Computed values

Formula	Symmetry	System	Theory	Remark	Result
gas-phase reaction Ti(NH2)2(NMe2)2 → Ti(NH2)(NMe2)2 + NH2	-	-	a collision-limit estimate on CCSD(T)//PBE0-D3(BJ)	not checked against measurements	upper bound on log10(k∞/s⁻¹) at 200 °C -23.3; upper bound on log10(k∞/s⁻¹) at 300 °C -16.1; upper bound on log10(k∞/s⁻¹) at 400 °C -11.0
InGaZnO₄ (amorphous, low density, 5.53 g/cm³)	-	In atom (bonded to 5 O at 2.07 to 2.22 Å), pristine, quenched model 3	HSE06 on r2SCAN geometries	such values missed their lab check, which had only other elements; a learned potential made the glass	¹¹⁵In quadrupole coupling C_Q (eQV_zz/h) -126 MHz
α-quartz silicon dioxide	P3₂21	Ge_{Si}-B_{Si} associate, charge +1, spin 1, about C1 symmetry, nucleus: O with 2 Si at 1.59 to 1.63 Å, 2.6 Å from the atom with the most spin	HSE06	HSE06, which gave the structure, may spread the hole too far	net p-electron spin within the atom's projector augmented-wave sphere 0.045 electrons
O vacancy decorated with 2 F atoms near the amorphous SiO₂/amorphous InGaZnO₄ interface	-	2.2 Å into the a-InGaZnO₄ from interface 1	HISS	one site in one model; shallow levels aren't counted	only stable charge state within the gap of amorphous InGaZnO₄ 0.00 e